Simulation summary

Within DFT (r2SCAN), an O atom (bonded to 1 In and 2 Ga; 2.92 Å from the defect) at an O vacancy (charge 0; the missing O was bonded to 1 In and 2 Ga; nearest metals Ga at 1.6 Å, In at 1.7 Å, Ga at 1.9 Å, Ga at 3.0 Å and Ga at 3.4 Å) in a-InGaO (In:Ga = 1:2) (remark: such values missed their lab check; a learned potential made the glass) is found to have a nuclear quadrupole coupling constant C_Q of ¹⁷O of 5.37 MHz and an EFG asymmetry parameter η of 0.21.
Within HSE06 on r2SCAN geometries, an O atom (bonded to 3 Ga; to 1 In and 3 Ga without the defect; 2.58 Å from the defect) at interstitial H (charge -1; as a hydroxyl; nearest metals Ga at 2.3 Å, Ga at 2.6 Å, In at 2.7 Å, Ga at 2.8 Å and Ga at 3.1 Å) in a-InGaO (In:Ga = 1:5) (remark: such values missed their lab check; a learned potential made the glass; metals trap two of the electrons, and in HSE06 such forms are almost never as stable as charge +1) is found to have a nuclear quadrupole coupling constant C_Q of ¹⁷O of 5.09 MHz.
Within LAK on r2SCAN geometries, an O atom (bonded to 3 Ga at 1.89 Å) in amorphous indium gallium zinc oxide with an atomic ratio of In:Ga:Zn = 1:4:1 (defect-free, quenched sample 6) (remark: such values missed their lab check; a learned potential made the glass) is found to have a nuclear quadrupole coupling constant C_Q of ¹⁷O of 5.77 MHz.
An O atom (bonded to 3 Ga; 3.20 Å from the defect) at interstitial H (charge -1; as H on metal; nearest metals Zn at 1.6 Å, Ga at 1.8 Å, Ga at 2.6 Å, Ga at 3.2 Å and In at 3.2 Å) in amorphous In-Ga-Zn oxide (In:Ga:Zn = 1:2:1) was studied in HSE06 on r2SCAN geometries (remark: such values missed their lab check; a learned potential made the glass; usually not the lowest form at this charge; includes a lasting rearrangement of the glass), where its nuclear quadrupole coupling constant C_Q of ¹⁷O equals 5.35 MHz.